Computed values

With SevenNet-l3i5 (machine-learned potential), we obtain for Na3TaO4 (space group C2/m, monoclinic) a cell volume per atom of 12.2 A^3/atom.
With r²SCAN+D3(BJ), we obtain for 1T-HfS2 (space group P-3m1, trigonal) (-0.75% axial strain in the [11-20] direction) an average Poisson strain of 0.135 %.
Calculations on B1 PbSe (+4.5% [110]/[001] shear strain) with LDA yield a ΔE vs. the undeformed cell of 2.535 meV atom⁻¹ and a τ_shear of 0.729 GPa.
Calculations on TlMgInCl6 (space group P312, trigonal) with HSE yield a calculated electronic band gap of 4.61 eV.
With HSE, we obtain for MgHgO2 (space group R-3m, rhombohedral) (-1% axial strain in the [1-100] direction) a unit-cell parameter a of 3.195 Å, a c-axis length of 18.08 Å, a density of 7.953 g/cm3, an average nearest-neighbor distance ⟨d_NN⟩ of 2.014 Å, a minimum first-shell distance around Mg of 2.110 Å and a first-shell Mg bond distance (max.) of 2.124 Å.
Calculations on InAl2N3 (space group P3m1, trigonal) (pressurized to 3 GPa) with GGA-PBEsol yield a wavenumber of the lowest-lying optical phonon at the Brillouin zone centre (negative if imaginary) of 103.9 cm^-1, a mean phonon thermal conductivity κ_ph at a temperature of 300 K of 84.58 W m-1 K-1, a 300 K lattice thermal conductivity (LTC) transverse to the c axis of 105.2 W m-1 K-1, a c-axis lattice thermal conductivity at 300 K of 43.37 W m-1 K-1 and an isotopically pure lattice thermal conductivity κ_pure at 300 K, averaged over x, y and z of 85.10 W m-1 K-1.
Calculations on HfNi5 (space group Cmmm, orthorhombic) (+3% biaxial strain parallel to (100), zero out-of-plane strain) with GGA-PBEsol (remark: doubtful: the average over energy may be far from the value at the Fermi level itself, and can even change the other way) yield an electronic DOS in a window of about ±0.2 eV centered on the Fermi energy of 1.121 states/eV per atom.
With PET-OMat-S (machine-learned potential), we obtain for Mg2Zn3CdSe6 (space group P1, triclinic) a ΔH_f of -0.87 eV atom⁻¹.
With HSE, we obtain for PdZn3 (space group P6_3/mmc, hexagonal) a calculated electronic band gap of 0.00 eV.
With r²SCAN, we obtain for VMoSi2 (space group Pmm2, orthorhombic) (constrained to the TiMoSi2 lattice) an electronic DOS in a window of about ±0.2 eV centered on the Fermi energy of 0.711 states/eV per atom, a mean Fermi speed of 4.329 10⁵ m/s, a direction-averaged ω_p of 5.459 eV and an orientation-averaged ρλ product of 8.753 10⁻¹⁶ Ω m².
With optPBE-vdW, we obtain for Sr6SnSiO2 (space group Fm-3m, cubic) (remark: doubtful: the cell and its end members may not have kept one structure) an alloy formation enthalpy from the Pm-3m parent compounds Sr3SnO and Sr3SiO of 4.283 meV atom⁻¹.
With r²SCAN+SOC, we obtain for Au3Zn2Al (space group Cmmm, orthorhombic) (pressurized to 10 GPa) a cell volume per atom of 14.7 A^3/atom.